compound & symmetry & case & method & remark & result \\
\hline
Ga$_2$SnSr$_5$ & Fmmm & Vac$_{\mathrm{Sn}}^{0}$, relative to the pure elements, supercell of 32 atoms & r2SCAN-L & doubtful: it includes the strain energy of another functional's geometry & E$_f$ 2.53 eV \\
In3AlAs2Sb2 & Pmm2 & neutral In-on-Sb antisite (next to 4 In), 32-atom cell & B1WC & - & largest on-site spin moment 0.000 μ_B \\